Task: estimate the DD-PBE0 result for interstitial H in a non-crystalline In-Sn-Zn mixed oxide (In:Sn:Zn = 3:1:2 by moles of metal) (mean over samples, Fermi level at the conduction band minimum, against ½H2) (remark: a learned potential made the glass; not checked against measurements).
Answer: formation energy E^f[X^q] of the lowest-energy site, q = +1 -1.03 eV and defect formation energy at the lowest-energy site (q = -1, only the hydride counted for q = -1) 0.80 eV

Q: What does HISS give for interstitial H in a non-crystalline In-Ga-Sn mixed oxide (In:Ga:Sn = 4:1:1 by moles of metal) (155-atom sample no. 6, Fermi level at the conduction band minimum, against ½H2) (remark: a learned potential made the glass; not checked against measurements; includes a lasting rearrangement of the glass)?
A: The formation energy E_f at the most favorable site for OH with two neighboring trapped electrons at charge -1 is -0.55 eV.

Task: estimate the HISS result for interstitial H in a non-crystalline In-Ga-Zn mixed oxide (In:Ga:Zn = 1:4:1 by moles of metal) (174-atom sample no. 3, Fermi level at the conduction band minimum, against ½H2) (remark: a learned potential made the glass; not checked against measurements).
Answer: formation energy E^f[X^q] of the lowest-energy site, q = +1 -0.08 eV

Task: estimate the HSE06 (relaxed in HSE06) result for interstitial H in a non-crystalline In-Hf-Zn mixed oxide (In:Hf:Zn = 3:1:2 by moles of metal) (145-atom sample no. 3, Fermi level at the conduction band minimum, against ½H2) (remark: a learned potential made the glass; not checked against measurements).
Answer: formation energy E^f[X^q] of the lowest-energy site, q = +1 -0.91 eV and defect formation energy at the lowest-energy site (q = -1, only the hydride counted for q = -1) 0.38 eV

Q: What does HISS give for hydrogen interstitial (H_i) in amorphous In-Zn oxide with In:Zn = 1:2 (156-atom sample no. 5, Fermi level at the conduction band minimum, against ½H2) (remark: a learned potential made the glass; not checked against measurements)?
A: The formation energy E^f[X^q] of the lowest-energy site, q = +1 is -1.14 eV.

Q: What does r²SCAN give for interstitial H in amorphous In2O3 (in cells of 150 atoms) (150-atom sample no. 5, Fermi level at the conduction band minimum, against ½H2) (remark: a learned potential made the glass; not checked against measurements; the trap may ionise in a larger cell)?
A: The formation energy E_f at the most favorable site for OH with two neighboring trapped electrons at charge -1 is 1.51 eV.

Q: What does HSE06 give for hydrogen interstitial (H_i) in amorphous In-Ti oxide with In:Ti = 5:1 (155-atom sample no. 1, Fermi level at the conduction band minimum, against ½H2) (remark: a learned potential made the glass; not checked against measurements; includes a lasting rearrangement of the glass)?
A: The formation energy E_f at the most favorable site for OH with two neighboring trapped electrons at charge -1 is -0.44 eV.

Q: What does HSE06 give for hydrogen interstitial (H_i) in amorphous Sn-Zn oxide with Sn:Zn = 1:1 (155-atom sample no. 2, Fermi level at the conduction band minimum, against ½H2) (remark: a learned potential made the glass; not checked against measurements; includes a lasting rearrangement of the glass)?
A: The formation energy E_f at the most favorable site for OH with two neighboring trapped electrons at charge -1 is -0.18 eV.

Q: What does HSE06 (relaxed in HSE06) give for hydrogen interstitial (H_i) in amorphous In-Sn oxide with In:Sn = 5:1 (mean over samples, Fermi level at the conduction band minimum, against ½H2) (remark: a learned potential made the glass; not checked against measurements)?
A: The formation energy E^f[X^q] of the lowest-energy site, q = +1 is -1.74 eV and the defect formation energy at the lowest-energy site (q = -1, only the hydride counted for q = -1) is 1.10 eV.

Task: estimate the HISS result for hydrogen interstitial (H_i) in amorphous In-Zn oxide with In:Zn = 1:3 (153-atom sample no. 3, Fermi level at the conduction band minimum, against ½H2) (remark: a learned potential made the glass; not checked against measurements; includes a lasting rearrangement of the glass).
Answer: formation energy E_f at the most favorable site for OH with two neighboring trapped electrons at charge -1 0.37 eV

Q: What does HSE06 give for hydrogen interstitial (H_i) in amorphous In-W oxide with In:W = 5:1 (165-atom sample no. 6, Fermi level at the conduction band minimum, against ½H2) (remark: a learned potential made the glass; not checked against measurements; includes a lasting rearrangement of the glass)?
A: The formation energy E_f at the most favorable site for OH with two neighboring trapped electrons at charge -1 is -0.24 eV.

Task: estimate the HSE06 result for interstitial H in amorphous In-Sn oxide (In:Sn = 9:1) (153-atom sample no. 3, Fermi level at the conduction band minimum, against ½H2) (remark: a learned potential made the glass; not checked against measurements; includes a lasting rearrangement of the glass).
Answer: formation energy E_f at the most favorable site for OH with two neighboring trapped electrons at charge -1 0.74 eV

Task: estimate the r²SCAN result for interstitial H in a non-crystalline In-Sn-Zn mixed oxide (In:Sn:Zn = 4:1:1 by moles of metal) (150-atom sample no. 6, Fermi level at the conduction band minimum, against ½H2) (remark: a learned potential made the glass; not checked against measurements; the trap may ionise in a larger cell).
Answer: formation energy E_f at the most favorable site for OH with two neighboring trapped electrons at charge -1 0.55 eV

Q: What does HSE06 give for interstitial H in a non-crystalline In-Ga-Zn mixed oxide (In:Ga:Zn = 2:1:1 by moles of metal) (171-atom sample no. 5, Fermi level at the conduction band minimum, against ½H2) (remark: a learned potential made the glass; not checked against measurements)?
A: The defect formation energy at the lowest-energy site (q = -1, only the hydride counted for q = -1) is 0.75 eV.

Task: estimate the HISS result for hydrogen interstitial (H_i) in amorphous Ga-Zn oxide with Ga:Zn = 5:1 (174-atom sample no. 8, Fermi level at the conduction band minimum, against ½H2) (remark: a learned potential made the glass; not checked against measurements).
Answer: formation energy E^f[X^q] of the lowest-energy site, q = +1 0.12 eV, defect formation energy at the lowest-energy site (q = -1, only the hydride counted for q = -1) -0.09 eV and formation energy E_f at the most favorable site for OH with two neighboring trapped electrons at charge -1 -0.17 eV

Task: estimate the HSE06 (relaxed in HSE06) result for an O vacancy in amorphous In-Ga oxide (In:Ga = 1:5) (180-atom sample no. 5, Fermi level at the conduction band minimum, against ½O2) (remark: a learned potential made the glass; not checked against measurements).
Answer: formation energy E^f[X^q] of the lowest-energy site, q = +2 3.05 eV